According to rev-vdW-DF2, the reaction Ru(CH2CHCHCH2)(PhEt)* → Ru(PhEt)* + CH2CHCHCH2* on Ru(0001) precovered with 7.5 H per nm² (1.59 nm² cell, PhEt: ethylbenzene) (remark: this method missed its lab check on clean surfaces' barriers; a bond is so stretched that an adsorbate may be little more than its pieces; the barrier may be far too high, as the path may not begin at the reactant's lowest pose; DFT didn't follow the whole path) has an ETS − EIS, with the adsorbed reactant as initial state of 1.11 eV. According to r2SCAN+rVV10//rev-vdW-DF2, the reaction CH2C(O)CHC(CH)O* → CH2C(O)CHC(C)O* + H* on Rh(100) (remark: the same calculation in rev-vdW-DF2 missed its lab check) has an ETS − EIS, with the adsorbed reactant as initial state of 0.69 eV. According to optB88-vdW//rev-vdW-DF2, the surface step SiI2OC(CH3)(CHC(CH3)(O))* → acac* + SiI2* on the Sc/Si-terminated ScSi(010) surface (axes c < a < b) (acac: acetylacetonate) (remark: the same calculation in rev-vdW-DF2 missed its lab check; only an estimate, as no saddle converged; a reactant or product has no intact minimum; further bonds break past the saddle) has an ETS − EIS, with the adsorbed reactant as initial state of 0.30 eV. At the RPBE//rev-vdW-DF2 level, the surface dissociation step N$_2$H$_4$(ad) → 2 NH$_2$(ad) on iridium(100) shows an ETS − EIS, with the adsorbed reactant as initial state of 0.23 eV and an ETS − E(gas-phase reactant) of -0.81 eV.